B1 CdO, N substituting for O (NO), 1 in 16 by PBE+D3(BJ) (remark: doubtful: it includes the strain energy of another functional's geometry) => substitution energy E_sub 4.4 eV
Zn3CdMgS5 (R3m, rhombohedral) by PET-OMat-S (machine-learned potential) (remark: without LO-TO splitting) => maximum zone-center phonon frequency (no LO-TO splitting) 378 cm-1
TaNbC (P3m1) by rev-vdW-DF2 => N(E) within ~0.2 eV of EF 0.285 states/eV per atom
Ta2NbGe3Si3 (C2), (001) surface, 6.7 Å film by DFT-PBEsol => mean nearest-neighbour distance 2.607 angstrom, extent of the slab's atomic coordinates along the surface normal 4.870 angstrom, smallest interatomic separation 2.558 angstrom
SnBaF4 (P4/nmm, tetragonal), nanosheet, 2 layers by RPBE+D3 => calculated direct band gap 3.464 eV
Al2Ga2InSb5 (R3m, rhombohedral) by PET-OMAD-S (machine-learned potential) => formation energy from the elements -0.1 eV atom⁻¹
L10 CuNi by DFT-PBEsol => unit cell dimension a 2.467 angstrom, length of lattice vector c 3.548 angstrom, volumetric mass density 9.404 g/cm3, mean nearest-neighbour distance 2.467 angstrom, smallest interatomic separation 2.467 angstrom
ordered Ge0.75Si0.25 (P3m1, trigonal) by r²SCAN0 => calculated widest band gap in the vicinity of the Fermi level 1.547 eV, calculated HOMO-LUMO gap 1.547 eV
NbTi3 (I4/mmm, tetragonal) by DFT-PBEsol => atomic volume 17 Å3/atom
HfN (F-43m, cubic), Nb substituting for Hf (NbHf), 1 in 16 by DFT-PBE => unit cell dimension a 4.898 angstrom, ⟨d⟩ from the doped site to its 4 NNs 2.114 angstrom, per-atom volume change ΔV/V0 -0.558 %
TiO2, (110) surface slab, about 8 Å thick by DFT-PBEsol => electron affinity χ 4.4 eV
NbW2MoS8 (P-6m2) by PBE+D3(BJ) => elastic modulus C44 18.12 GPa, Poisson's ratio (Voigt–Reuss–Hill average) 0.224
LaSn2Pb (P4/mmm) by DFT-PBE => polycrystalline P-wave velocity 3.177 km/s, vt (polycrystal) 1.714 km/s, Debye temperature from elastic wave velocities 185.5 K
InGa5N6 (P3m1, trigonal), neutral N vacancy (VN) (site 5 of 6), 48-atom cell, from the pure elements by PBE+D3 (remark: doubtful: it includes the strain energy of another functional's geometry) => ΔEf 3.3 eV
TiZr3Hf2C2N4 (Amm2, orthorhombic) by DFT-PBE => atomic volume 12 Å3/atom
Bi2Ag9Au (Cmmm, orthorhombic) by PW91 => N(E) within ~0.4 eV of EF 0.297 states/eV per atom
ordered In0.8Al0.2P (I-4, tetragonal) by DFT-PBE => effective mass of electrons 0.07 mₑ
ordered Hf0.5Ti0.5Si2 (F222, orthorhombic), neutral Ti vacancy (VTi), 36-atom cell by DFT-r2SCAN => N(E) within ~0.4 eV of EF 0.347 states/eV per atom
GeSb2Te4 (R-3m, rhombohedral), neutral Ge vacancy (VGe), 28-atom cell by DFT-r2SCAN => N(E) within ~0.4 eV of EF 0.413 states/eV per atom
(110) half-Heusler PtTiGe surface (F-43m, cubic), 12.5 Å film by DFT-PBE => E_vac − E_VBM 4.2 eV
SiGe5N8 (Pm), neutral N vacancy (site 1 of 8), 28-atom cell, from the pure elements by PBE+D3 (remark: doubtful: it includes the strain energy of another functional's geometry) => ΔEf 3.3 eV
2H-WTe2, Se substituting for Te (SeTe), 1 in 16 by rev-vdW-DF2 => calculated widest band gap in the vicinity of the Fermi level 0.788 eV, calculated HOMO-LUMO gap 0.788 eV; vs expt.: WTe2 (1T', 6-layer polytype): band gap = 0.06 eV (quantum spin Hall monolayer on bilayer graphene/6H-SiC, scanning tunneling spectroscopy)
(110) cubic AlAs surface, 16.2 Å film by DFT-PBE => E_vac − E_VBM 5.3 eV; vs expt.: AlAs (F-43m): ionisation energy = 6 eV
TiHfSrBaO6 (Pmmm, orthorhombic) by revPBE => effective mass of electrons 0.64 mₑ